Q: What does G0W0+BSE give for orthorhombic BeSiN<sub>2</sub> (space group #33) (+0.8% (001) biaxial strain)?
A: The index of refraction n at a wavelength of 589 nm accounting for electron-hole attraction is 2.118.

Task: estimate the PBEsol+D3(BJ) result for AgIn<sub>3</sub> (space group #123).
Answer: average v<sub>F</sub> 10.24 10⁵ m/s

Q: What does r2SCAN give for LaZnGa (space group Ima2) (on the lattice of LaZnAl)?
A: The mean distance to the closest neighbouring atom is 2.797 Å and the average Ga-site bond length (4 nearest neighbors) is 2.770 Å.

Q: What does r2SCAN give for BeAl<sub>2</sub>Te<sub>3</sub>Se (space group #1) ([100] axis strained uniaxially by +3%)?
A: The mean atomic volume is 27.8 Å³/atom.

Q: What does TPSSh give for K2TeBr4I2 (space group I4/m) (-3% biaxial strain in the (001) plane)?
A: The theoretical minimum vertical band gap is 2.700 eV.

Q: What does HISS give for Y2AgAuTe (space group P-6m2)?
A: The DOS within ~0.2 eV of E<sub>F</sub> is 0.752 states/eV per atom, the elastic constant C<sub>11</sub> is 87.02 GPa, the elastic constant C<sub>12</sub> is 66.15 GPa, the elastic constant C<sub>13</sub> is 52.36 GPa, the elastic constant C<sub>33</sub> is 70.25 GPa and the elastic constant C<sub>44</sub> is -10.70 GPa.

Q: What does optB86b-vdW give for Hf<sub>4</sub>Pd (space group #139) (remark: doubtful: it includes the strain energy of another functional's geometry)?
A: The formation energy is -0.28 eV atom⁻¹.

Q: What does WC give for Ba<sub>2</sub>SrAg (space group #123)?
A: The formation energy is -0.11 eV atom⁻¹.

Task: estimate the LDA result for SnSi<sub>5</sub>C<sub>6</sub> (space group #21).
Answer: mean atomic volume 10.9 Å³/atom

Q: What does EAM (force field) give for Fe<sub>2</sub>PtPd (space group #65)?
A: The mean atomic volume is 13.0 Å³/atom.

Q: What does r2SCAN give for Ti<sub>4</sub>PSb<sub>3</sub> (space group #65)?
A: The bulk modulus K is 102 GPa.

Task: estimate the HSE06 result for Sr<sub>3</sub>TiAl<sub>2</sub>O<sub>9</sub> (space group #164) ((0001)-plane biaxial strain: +1%, cell clamped out of plane).
Answer: theoretical E<sub>g</sub> 0.00 eV

Task: estimate the PET-MAD-S 1.6 (machine-learned potential) result for AgAsSe (space group Pnma).
Answer: formation energy -0.08 eV atom⁻¹

Task: estimate the PBEsol result for Cs4TlI3Cl2 (space group P1) (remark: doubtful).
Answer: hole conductivity effective mass (directional harmonic mean) 4.781 mₑ

Q: What does HISS give for Pb<sub>3</sub>SnTi<sub>2</sub>O<sub>9</sub> (space group #99)?
A: The theoretical minimum vertical band gap is 4.154 eV and the hole conductivity effective mass (directional harmonic mean) is 0.596 mₑ.

Q: What does GFN1-xTB (tight binding) give for GaAl5SbAs5 (space group P3m1)?
A: The mean atomic volume is 22.6 Å³/atom.